| Crystal | Space group | Method | Result |
|---|---|---|---|
| Mg2ZrIr2 | Cmmm | r2SCAN meta-GGA | interband ε2 (3 eV) 13; interband ε2 (5 eV) 10 |
| MnZnGa | Cmcm, No. 63 | r2SCAN meta-GGA | resistivity times mean free path along worst axis 31.9 ×10⁻¹⁶ Ω m² |
| FrRbH2Cl4 | I422 | r2SCAN+rVV10 shifted to the HSE06 gap | refractive index at long wavelengths 1.62; electronic permittivity 2.63; refractive index at 589 nm 1.64; birefringence at long wavelengths 0.085; birefringence at 589 nm 0.091; Abbe number 48 |
| Zr₂CoCuZn | P2₁/m, No. 11 | r2SCAN meta-GGA | largest spin moment within a sphere 0.92 μB |
| Mg₃FeO₄ | P2₁/m, No. 11 | r2SCAN+U shifted to the HSE06 gap | onset of direct absorption at 1 per μm 4.42 eV; calculated onset above band gap 1.53 eV; onset of direct absorption at 10 per μm 5.69 eV; direct absorption at 589 nm 0.00 per μm; efficiency of an ideal solar cell 0.5 μm thick by direct absorption 1.3 % |
| Sc₆Rh₂Au | Immm, No. 71 | r2SCAN meta-GGA | nearest neighbours (Sc–Rh) 2.56 Å; nearest neighbours (Sc–Au) 2.88 Å |
| V₃Ni₂Pd₂As₄ | Pm, No. 6 | r2SCAN meta-GGA | resistivity times mean free path along worst axis 59.6 ×10⁻¹⁶ Ω m²; spin polarisation of current -13 % |
| Au2Zn3 | Fdd2 | r2SCAN meta-GGA | absorption of a small sphere in water (400 to 700 nm) 8.9 μm²/μm³; absorption of a small sphere in water (700 to 1350 nm) 2.8 μm²/μm³ |